Simulation summary

1. C20H20Cl2CoN4O10 (P-1): r2SCAN+rVV10 stiffness matrix element C24 -3.0 GPa, stiffness matrix element C25 5.0 GPa, stiffness matrix element C26 3.5 GPa, stiffness matrix element C34 9.7 GPa, stiffness matrix element C35 18.9 GPa, stiffness matrix element C36 8.9 GPa
2. Y2Zn17 (R-3m): r²SCAN Fermi-level DOS projected onto Y 4d orbitals (per eV per Y atom) 0.65, Fermi-level DOS projected onto Zn 3d orbitals (per eV per Zn atom) 0.005
3. Zr2SnSb2 (P4/mbm): r²SCAN ρλ along the worst axis 27.3 ×10⁻¹⁶ Ω m²
4. La2Te2S (Ibam): r2SCAN+rVV10 electric field gradient Vzz at S -2.24 ×10²¹ V/m², electric field gradient asymmetry η at the sulfur nucleus 0.48, modulus of the sulfur nuclear quadrupole coupling e²Qq/h 3.77 MHz, frequency of the uppermost S NQR line 1.95 MHz